Calculated properties

1. cubic Rh (Fm-3m, no. 225), atomic C adsorbate on the (111)-oriented surface, unreconstructed vicinal (332), close-packed B-type steps (triangular microfacet), terrace width 12.3 Å, one C per 8.0 Å of step length, C at a step site bound to 1 step-edge, 1 terrace and 2 step-foot Rh: r2SCAN+rVV10 on rescaled PBEsol geometries (remark: not checked against measurements; run without spin, though the metal is nearly magnetic) energy relative to the most stable terrace site -0.30 eV
2. clean Pt(111), reaction GeH4 → GeH3* + H* (dissociative adsorption), 1.07 nm² supercell: rev-vdW-DF2//r2SCAN+rVV10 (remark: not checked against measurements; its electronic state is in doubt; other bonds change too) ΔE<sub>rxn</sub> from the separated reactants to the product -2.41 eV
3. amorphous In-Ga-Zn-O (In:Ga:Zn = 3:2:1), O atom (bonded to 2 Ga and 1 Zn; 2.86 Å from the defect) at an O vacancy with one H 2.9 Å away (charge -1; as H on metal; the missing O was bonded to 1 In, 1 Ga and 2 Zn; the metals nearest to the vacant site are Ga at 1.7 Å, In at 1.9 Å, Zn at 2.2 Å, Zn at 2.3 Å and In at 3.6 Å): r2SCAN meta-GGA (remark: such values missed their lab check; a learned potential made the glass; it may ionize in a larger cell; metals trap two of the electrons, and in HSE06 such forms are almost never as stable as charge +1) C_Q(¹⁷O) 5.11 MHz, electric field gradient asymmetry parameter 0.64
4. baddeleyite-type HfO<sub>2</sub>, defect pair of fluorine incorporated on the oxygen sublattice and lanthanum incorporated on the hafnium sublattice, charge -2, on the O site with 3 Hf at 2.04 to 2.14 Å, atom: Hf with 1 F at 2.07 Å and 6 O at 2.11 to 2.29 Å, 2.1 Å from the defect: HSE06 ΔSCF on r2SCAN geometries (remark: such values missed their lab check, which had only other elements; the frozen core may make Hf's shifts 10 to 20% too large) Hf 4f core-electron binding energy shift (ΔCEBE) relative to the pristine lattice -1.49 eV
5. gaseous Co(OAc)3, name: tris(acetato)cobalt: binary-encounter-Bethe (BEB) theory on Hartree-Fock orbitals with an ωB97M-V threshold (remark: not checked against measurements; its ionization threshold is unsure) total electron-impact ionization cross section at 10 eV 0.0191 Å², total electron-impact ionization cross section at 12 eV 0.111 Å², total electron-impact ionization cross section at 15 eV 0.893 Å², total electron-impact ionization cross section at 20 eV 4.51 Å², total electron-impact ionization cross section at 30 eV 11.6 Å², total electron-impact ionization cross section at 50 eV 18.8 Å²
6. pristine GaP(110) surface, etch step (*Cl)2(*PH)GaCl → the surface without it + GaCl3(g) (GaCl3 leaving; once the site has reacted with 3 HCl), 1.25 nm² supercell: HSE06-D3(BJ)//r2SCAN+rVV10 (remark: not checked against measurements) reaction energy including product desorption 2.03 eV
7. H-passivated 4H-SiC(0001), one H per surface Si, after H→I exchange of 9.2 atoms per nm², 0.98 nm² supercell: r2SCAN+rVV10 (remark: a rebuilt layer, which a real surface needn't reach; on the hexagonally stacked one of this polytype's two terraces; this method missed its lab check on level shifts) vacuum-level shift ΔE<sub>vac</sub> from the unmodified surface, with the slab-interior potential as reference 0.76 eV
8. La in place of Ta in the a-Ta<sub>2</sub>O<sub>5</sub> stack between TiN(001) electrodes, with an added 5.2 O/nm², N = 8.6×10¹³ cm⁻², 2.9 Å from the electrode's outermost plane at interface 1, site with 1 N and 6 O bonds: DFT (PBEsol) (remark: one site in one model) ΔN<sub>Bader</sub> of the electrode due to the defect (positive for electrons gained) -0.48, q<sub>B</sub>(La), the net Bader charge 2.12 e
9. argutite (GeO<sub>2</sub>), defect pair of gallium incorporated on the germanium sublattice and a missing oxygen atom, charge 0, spin 1/2, about Cs symmetry, nucleus: Ge with 5 O at 1.79 to 1.85 Å, 3.63 Å from the atom with the most spin: HSE06 hybrid DFT (remark: this charge is never the stable one) ⁷³Ge NQCC (eQV_zz/h) -25.4 MHz, asymmetry parameter η 0.67, net spin within the atom's Voronoi cell 0.063 electrons, N<sub>s</sub>↑ − N<sub>s</sub>↓ in the atom's PAW sphere 0.005 electrons, p-projected spin magnetization within the atom's PAW sphere 0.007 electrons, d contribution to the site's PAW-sphere spin magnetisation 0.004 electrons
10. hexagonal La<sub>2</sub>O<sub>3</sub> (P-3m1, no. 164), tin incorporated on the lanthanum sublattice, charge 0, spin 1/2, about C3v symmetry, nucleus: O with 5 La at 2.42 to 2.83 Å, 3.21 Å from the atom with the most spin, mean of 3 alike: HSE06 hybrid DFT (remark: this charge is never the stable one) smallest-magnitude principal value of the ¹⁷O hyperfine tensor -8.61 MHz, intermediate-magnitude principal value of the ¹⁷O hyperfine tensor -8.74 MHz, principal component of A(¹⁷O) with the largest absolute value -20.7 MHz, core-polarization contribution to the ¹⁷O isotropic hyperfine coupling constant 3.25 MHz
11. zinc-blende GeSi, niobium incorporated on the silicon sublattice: DD-RSH-CAM Nb off-site displacement, q = 0 0.37 angstrom
12. clean IrO<sub>2</sub>(110) with adsorbed PH<sub>3</sub>, molecular adsorption, coverage 0.83 nm⁻²: r2SCAN+rVV10 (remark: this method missed its lab check; the thin slab distorts; at best metastable, as a reacted form is lower in r2SCAN+rVV10) electronic adsorption energy ΔE<sub>ads</sub>, exothermic negative -2.69 eV
13. cubic Mo<sub>3</sub>Al (Pm-3n, no. 223), silicon incorporated on the molybdenum sublattice: optB86b-vdW on r2SCAN geometries (remark: not checked against measurements) heat of solution of silicon (references: bulk Si and bulk Mo) 1.05 eV
14. β-Si<sub>3</sub>N<sub>4</sub> (0001) surface without adsorbates, surface Si atom (bonded to 4 N; 0.6 Å below the adsorbate-free surface's top heavy atom) beside reacted NF3 (split into N (on N) and 3 × F (on Si)), 0.67 nm⁻² coverage: r2SCAN+rVV10 (remark: the surface is metastable, as it has a lower form; other products may be lower) min. Si-N bond distance 1.69 angstrom, d<sub>max</sub>(Si–N) 1.90 angstrom
15. interstitial H in amorphous In-Si oxide (In:Si = 5:1), 155-atom sample no. 4, Fermi level at the conduction band minimum, against ½H2: HSE06 hybrid DFT (remark: a learned potential made the glass; not checked against measurements; the trap may ionise in a larger cell; includes a lasting rearrangement of the glass) ΔE<sub>f</sub> of OH adjacent to two trapped electrons at its lowest-energy site (q = -1) 0.02 eV
16. c-Si, defect pair of a sulfur substitutional and a tellurium substitutional, total magnetization (μB): 1 for q = +1, 0 for q = 0: r2SCAN meta-GGA (remark: depends on the cell's size; such values missed their lab check) luminescence band width at 0 K for capture of an electron by the defect with charge +1 0.03 eV, emission FWHM at 0 K for hole capture in charge state 0 0.03 eV
17. polar orthorhombic Hf<sub>0.5</sub>Zr<sub>0.5</sub>O<sub>2</sub> (space group 29) with cation-site Ca at 6.25% and compensating O vacancies on 3.12% of the O sublattice, (111) film, ε<sub>xx</sub> = ε<sub>yy</sub> = 0%, single SQS cell (Hf<sub>15</sub>Zr<sub>15</sub>Ca<sub>2</sub>O<sub>62</sub>), lowest unconstrained switching pathway found, 32 f.u. switched: HSE06 on r2SCAN+rVV10 geometries (remark: not checked against measurements) polarization reversal barrier 38.3 meV per formula unit
18. wurtzite ZnO(10-10) face after fluorination to 11.9 F atoms per nm², surface O atom (bonded to Mo of the adsorbate; 1.0 Å above the adsorbate-free surface's top heavy atom) beside reacted MoF6 (split into F5MoO (with O from the slab, on Zn) and F (on Zn)), 0.75 nm⁻² coverage: HSE06 ΔSCF on r2SCAN+rVV10 geometries (remark: its lab check passed, but had no case like this; the surface is metastable, as it has a lower form; other products may be lower; less sure, as electrons probably drifted into a level that the hole pulls down) O 1s BE (vs. E<sub>vac</sub> of the adsorbate-free surface, one-point calibration to experiment) 538.97 eV, oxygen 1s core-electron binding energy shift (ΔCEBE) from the same level in the substrate 1.73 eV
19. single Sn atom adsorbed on Ir(111), unreacted on the surface: DFT (PBEsol) (remark: the same calculation in r2SCAN+rVV10 missed its lab check; the program warned about an electronic state) binding energy relative to the free atom (positive = bound) 4.97 eV
20. a-SiO<sub>2</sub> (4.1 OH/nm²), reaction O-H* + Si3H8 → O-SiH2(SiH3)* + SiH4 (first ligand exchange), cell area 1.45 nm²: transition-state theory on r2SCAN+rVV10 (remark: this method missed its lab check on barriers; one patch of a glass that a learned potential made) log_10 k(300 °C) for barrier crossing by the adsorbed reactant (k in s⁻¹) -3.6, log_10 k(400 °C) for barrier crossing by the adsorbed reactant (k in s⁻¹) -1.3
21. three-reactant thermal ALD of tungsten on the W(110) facet, with a W(CH<sub>3</sub>)<sub>6</sub> dose, then an O<sub>2</sub> dose, then a NH<sub>3</sub> dose, doses: 10 Pa for 2 s then 100 Pa for 10 s then 100 Pa for 10 s, with 5 s purges: a mean-field microkinetic model on rev-vdW-DF2 (worse than guessing on published processes) (remark: this model missed its lab check; the model has no sink for the precursor's carbon, so any that stays limits growth; saturation is unsure, as dense layers rebuild the surface; self-limited growth, with solid W17O47 favoured) net W growth per cycle at 100 °C 2.2 atoms/nm²
22. Ru(Me-amd)2(CO)2 adsorbed on Ru(10-15) precovered with 23.6 B per nm², 1.69 nm² cell, Me-amd: N,N'-dimethylacetamidinate: rev-vdW-DF2 (remark: the search may have missed a lower arrangement of the layer) sum of net atomic Bader charges over the adsorbate -1.37 e, adsorption-induced work function change -0.90 eV, top harmonic vibrational frequency of the adsorbed species 3052 cm-1
23. single Pt atom adsorbed on Hf(0001): DFT (PBEsol) (remark: the same calculation in r2SCAN+rVV10 missed its lab check on barriers) E<sub>a</sub> for hopping along the fast-diffusion direction 0.365 eV
24. h-BN, defect pair of a nitrogen antisite on the boron site and oxygen incorporated on the nitrogen sublattice, at the measured lattice, charge -1, Cs symmetry, atom: the defect's N, with 2 N as neighbours: r2SCAN meta-GGA largest eigenvalue of the on-site force-constant matrix (all other atoms held fixed) 27.1 eV/Å², on-site IFC (intermediate axis, other atoms fixed) 21.6 eV/Å², minimum principal value of the onsite force-constant tensor Φ<sub>ii</sub> (all other atoms clamped) 8.88 eV/Å²